Calculated properties

Ag2CdP2S6 (space group C2/c) by r2SCAN+rVV10 => bulk modulus B_0 40 GPa
ZrMn6GaSn5 (space group P-6m2), recoil-free γ-ray resonance absorption by tin-119 by DFT-r2SCAN => average Mössbauer isomer shift (IS) referenced to CaSnO3 or SnO2 1.90 mm/s
Sr2EuAsCl3 (space group P4/mmm) by r2SCAN+rVV10 => nearest-neighbour Eu–As distance 3.00 Å, nearest-neighbour Sr–Cl distance 3.00 Å
YIr2 (space group P63/mmc) by DFT-r2SCAN => σ_abs/V for a small spherical nanoparticle in water at λ = 400–700 nm 11 μm²/μm³, σ_abs/V for a small spherical nanoparticle in water at λ = 700–1350 nm 3.6 μm²/μm³
TlPbPuBr6 (space group P-31c) by r2SCAN+U => magnitude of the Pu spin magnetic moment with spin-orbit coupling 4.65 Bohr magnetons, total spin moment (SOC included) 4.86 μB per formula unit
Pr5Si4 (space group P41212) by DFT-r2SCAN => free-carrier plasma frequency 1.29 eV, r.m.s. Fermi speed 1.61 ×10⁵ m/s, electrical resistivity times electron MFP 51.5 ×10⁻¹⁶ Ω m², minimum plasma energy ħω_p 1.26 eV, maximum Drude plasma frequency 1.35 eV, ρλ product along the best axis 48.1 ×10⁻¹⁶ Ω m²
Rb2Si4O9 (space group P63/m) by r2SCAN + SOC => r2SCAN band gap with spin-orbit coupling 5.60 eV
Sc8C5 (space group C2/m) by DFT-r2SCAN => calculated electronic band gap 0.00 eV
K2TiP2 (space group Ibam) by r2SCAN+rVV10 => average partial charge on potassium by Bader partitioning 0.78 e, average partial charge on titanium by Bader partitioning 1.56 e, average partial charge on phosphorus by Bader partitioning -1.56 e
TlY(SeO4)2 (space group P-3m1) by DFT-r2SCAN => effective mass of electrons in the (001) plane 0.50 m_e, conduction-band effective mass along c 1.2 m_e
AgScP2O7 (space group P21/c) by DFT-r2SCAN => V_zz(Ag) -7.46 ×10²¹ V/m², electric field gradient asymmetry η at the silver nucleus 0.18, V_zz(Sc) 0.70 ×10²¹ V/m², electric field gradient asymmetry η at the scandium nucleus 0.77, absolute value of eQV_zz/h at the scandium nucleus 3.71 MHz, position of the highest-frequency peak in the scandium NQR spectrum 0.743 MHz
Mo2Ru5AlB2 (space group P4/mbm) by DFT-r2SCAN => N(E_F) 0.24 per eV per atom
FeNi3As2 (space group P-1) by DFT-r2SCAN => average volume per atom 12.5 Å3/atom
C10H12CuN6S2 (space group P21/c) by r2SCAN+rVV10 => calculated E_g (direct) 1.57 eV
Ba2SrWO6 (space group C2/m) by r2SCAN shifted to the HSE06 gap => index of refraction along b at a wavelength of 589 nm 2.07, index of refraction at 589 nm along a principal axis tilted 14° from a 2.08, refractive index at 21° from [001] at a wavelength of 589 nm 2.09
CoRh2Ir (space group Cm) by DFT-r2SCAN => formation energy per atom 0.01 eV atom⁻¹